Task: estimate the r2SCAN+rVV10 result for BCl3 adsorbed on bare GaSb(110) (coverage 0.63 per nm², intact).
Answer: shortest adsorbate–surface B–Sb distance 2.36 Å and largest Δr(B–Cl) upon adsorption 0.145 Å